DFT results

H interstitial near the o-Hf0.5Zr0.5O2(100)/a-Al2O3 interface (amorphous Al2O3 layer, 3.6 Å away from interface 1, bonded to 1 oxygen when the charge is +1 and to 2 aluminum when it is -1) was studied in TASK (remark: one site in one model; shallow levels aren't counted; includes a wider rearrangement of the stack), where its stable charge state with the Fermi level at the VBM of orthorhombic Hf0.5Zr0.5O2 equals 1 e and its stable charge q for E_F at the CBM of orthorhombic Hf0.5Zr0.5O2 equals -1 e.